[HSE06 on r2SCAN+rVV10 geometries] ZrO2 in the antipolar Pbca phase with Ca substituting on 3.12% of cation sites and O-site vacancies on 1.56% (compensating) plus 1.56% (uncompensated) of O sites, no applied stress, one SQS realization with cell contents Zr31CaO62 (remark: not checked against measurements): relative energy with respect to the ferroelectric Pca2_1 phase = -5.1 meV per formula unit
[r2SCAN+rVV10] monoclinic (P21/c) HfO2 with Lu on 6.25% of the cation sites and Ta on 6.25% of the cation sites, stress-free, one quasi-random Hf28Lu2Ta2O64 cell (remark: not checked against measurements): relative energy with respect to the ferroelectric Pca2_1 phase = -40.0 meV per formula unit
[DFT-LDA] monoclinic (P21/c) HfO2 with La on 12.5% of the cation sites and W on 6.25% of the cation sites, stress-free, one quasi-random Hf26La4W2O64 cell (remark: not checked against measurements; the monoclinic phase is strongly distorted): relative energy with respect to the ferroelectric Pca2_1 phase = -18.6 meV per formula unit
[DFT (PBEsol)] monoclinic Hf0.5Zr0.5O2, space group P21/c, doped with lutetium (6.25% of cation sites) and containing 1.56% compensating oxygen vacancies, no applied stress, one SQS realization with cell contents Hf15Zr15Lu2O63 (remark: not checked against measurements): relative energy with respect to the ferroelectric Pca2_1 phase = -49.4 meV per formula unit
[r2SCAN meta-GGA] tetragonal ZrO2:Y,Ta (P42/nmc, 6.25% Y and 6.25% Ta relative to all cations), no applied stress, one SQS realization with cell contents Zr28Y2Ta2O64 (remark: the same calculation in r2SCAN+rVV10 missed its lab check): relative energy with respect to the ferroelectric Pca2_1 phase = 19.5 meV per formula unit
[HSE06 on r2SCAN+rVV10 geometries] tetragonal (P42/nmc) HfO2 with Y on 12.5% of the cation sites and Ta on 12.5% of the cation sites, stress-free, one quasi-random Hf24Y4Ta4O64 cell (remark: the same calculation in r2SCAN+rVV10 missed its lab check): relative energy with respect to the ferroelectric Pca2_1 phase = 17.5 meV per formula unit
[DFT (PBEsol)] monoclinic ZrO2, space group P21/c, doped with zinc (9.38% of cation sites) and containing 4.69% compensating oxygen vacancies, no applied stress, one SQS realization with cell contents Zr29Zn3O61 (remark: not checked against measurements): relative energy with respect to the ferroelectric Pca2_1 phase = -44.6 meV per formula unit
[r2SCAN+rVV10] Mn-doped tetragonal (P42/nmc) HfO2 with Mn on 6.25% of cation sites and compensating vacancies on 3.12% of O sites, no applied stress, one SQS realization with cell contents Hf30Mn2O62 (remark: this method missed its lab check; the tetragonal cell is distorted, and is tetragonal only on average): relative energy with respect to the ferroelectric Pca2_1 phase = 15.4 meV per formula unit
[r2SCAN+rVV10] monoclinic Hf0.5Zr0.5O2, space group P21/c, doped with manganese (6.25% of cation sites) and containing 3.12% compensating oxygen vacancies, no applied stress, one SQS realization with cell contents Hf15Zr15Mn2O62 (remark: not checked against measurements): relative energy with respect to the ferroelectric Pca2_1 phase = -36.8 meV per formula unit
[r2SCAN+rVV10] Y-doped tetragonal (P42/nmc) ZrO2 with Y on 12.5% of cation sites and compensating vacancies on 3.12% of O sites, no applied stress, one SQS realization with cell contents Zr28Y4O62 (remark: this method missed its lab check; a more distorted form of the stress-free polar phase is lower): relative energy with respect to the ferroelectric Pca2_1 phase = -53.7 meV per formula unit
[r2SCAN+rVV10] monoclinic (P21/c) ZrO2 with Sn on 6.25% of the cation sites and uncompensated vacancies on 1.56% of the O sites, stress-free, one quasi-random Zr30Sn2O63 cell (remark: not checked against measurements): relative energy with respect to the ferroelectric Pca2_1 phase = -22.9 meV per formula unit
[HSE06 on r2SCAN+rVV10 geometries] antipolar orthorhombic (Pbca) ZrO2 with Lu on 12.5% of the cation sites and Nb on 12.5% of the cation sites, stress-free, one quasi-random Zr24Lu4Nb4O64 cell (remark: not checked against measurements): relative energy with respect to the ferroelectric Pca2_1 phase = -4.5 meV per formula unit